First-principles data

TM run on hcp Ba (P63/mmc), (10-10) surface, 7.5 Å film finished: electronic DOS in a window of about ±0.2 eV centered on the Fermi energy = 2.470 states/eV per atom
MVS run on Hf4MnFe3 (P4/mmm) finished: electronic DOS in a window of about ±0.4 eV centered on the Fermi energy = 0.970 states/eV per atom, spin polarization ratio near the Fermi energy = -38.88 %, highest spin magnetic moment among all atomic sites = 2.474 Bohr magnetons
DFT (PBEsol) run on tetragonal AsO4Pd (I41md) finished: average volume per atom = 10.5 Å³ per atom
r2SCAN meta-GGA run on orthorhombic Mg2O7SrTi2 (Imm2), neutral O vacancy defect (next to 1 Mg and 2 Ti), vs. pure elements, 24 atoms/cell finished: formation energy = 6.03 eV
HISS run on monoclinic C3Hf5Sn2 (C2/m), neutral Hf vacancy defect (site 3 of 3), periodic cell with 30 atoms finished: electronic DOS in a window of about ±0.4 eV centered on the Fermi energy = 0.240 states/eV per atom
vdW-DF-C09 run on hexagonal Ag3Sr7 (P63mc), Li replacing Ag, 8.33% Li-doped finished: electronic DOS in a window of about ±0.4 eV centered on the Fermi energy = 0.785 states/eV per atom
HSE06 hybrid DFT run on (11-20) hexagonal AuCaSb surface (P63mc), film thickness 4.6 Å finished: valence band maximum below the vacuum level = 3.84 eV
r²SCAN-L run on rhombohedral Ga2RhSc4Zn (R-3m), neutral Ga vacancy defect, periodic cell with 32 atoms finished: electronic DOS in a window of about ±0.4 eV centered on the Fermi energy = 0.605 states/eV per atom
optB88-vdW run on Ca2LaYIr2Zn2 (C2) (remark: doubtful: it includes the strain energy of another functional's geometry) finished: mixing energy relative to CaLaIrZn and CaYIrZn in the Amm2 structure = 1.202 meV atom⁻¹
HSE06 hybrid DFT run on (100) tetragonal Au2GdSi2 surface (I4/mmm), film thickness 4.2 Å finished: calculated VBM–CBM gap = 0.00 eV
DFT (PBEsol) run on tetragonal Ge2InMgPd8Pt2 (I4/mmm) finished: ΔH_f = -0.49 eV atom⁻¹
HSE06 hybrid DFT run on monoclinic F6SbTl (C2/m) finished: calculated VBM–CBM gap = 5.45 eV
r2SCAN meta-GGA run on Pd2Ni2AgIn5 (P3m1), neutral In vacancy (site 5 of 5), 30-atom cell, from the pure elements finished: formation energy = 2.37 eV
DFT (PBEsol) run on orthorhombic Ba2Ga3GeZn4 (C222), neutral Ga-on-Zn antisite (site 1 of 3), vs. pure elements, 30 atoms/cell finished: formation energy = -0.52 eV
WC run on tetragonal Nb2Sb2TiZr3 (I4mm) finished: electronic DOS in a window of about ±0.4 eV centered on the Fermi energy = 0.751 states/eV per atom
DFT (PBEsol) run on high-pressure clinoenstatite (MgO3Si) (C2/c), Cr replacing Si, 1 of 8 replaced finished: total spin magnetic moment of the cell = 2 Bohr magnetons
AM05 run on rhombohedral Mg2O6TiZr (R3) finished: calculated VBM–CBM gap = 3.72 eV
PET-OMat-S (machine-learned potential) run on monoclinic As8CoFe3Rh4 (Cm) finished: ΔH_f = -0.31 eV atom⁻¹
HSE06 hybrid DFT run on monoclinic CsSbSn (C2/m) (remark: doubtful: it includes the strain energy of another functional's geometry) finished: ΔH_f = -0.37 eV atom⁻¹
r²SCAN+rVV10 run on NaCl-type MgTe finished: median energy of optical transitions = 4.894 eV
vdW-DF3-opt2 run on AuAgIn4 (P4/mmm) finished: electronic DOS in a window of about ±0.4 eV centered on the Fermi energy = 0.347 states/eV per atom
r2SCAN meta-GGA run on (010) orthorhombic SnTi3 surface (Cmcm), film thickness 5.2 Å finished: mean nearest-neighbour distance = 2.793 Å, film thickness (nucleus to nucleus) = 3.635 Å, smallest interatomic separation = 2.764 Å
r²SCAN+D3(BJ) run on monoclinic Sb2Se3 (P21/c), two-dimensional crystal, N = 2 layers finished: average electron effective mass = 0.50 m0
PET-OMat-S (machine-learned potential) run on (111) cubic TeTi3 surface (Pm-3m), film thickness 7.1 Å finished: γ_surf = 1.08 J/m^2